DFT results

formula & symmetry & functional & result \\
\hline
CsCl-type LiAu & Pm-3m & PBE & density of states within about 0.2 eV of the Fermi level 0.244 states/eV per atom; mean Fermi velocity 11.09 10⁵ m/s \\
MoCo2B4 & Immm & AM05 & density of states within about 0.2 eV of the Fermi level 0.259 states/eV per atom \\